DFT results

* a-In-Ga-Sn-O with an In:Ga:Sn atomic ratio of 4:1:1: DFT (r2SCAN) (remark: a learned potential made the glass) In–O bond length (mean) 2.192 Å, Sn–O bond length (mean) 2.087 Å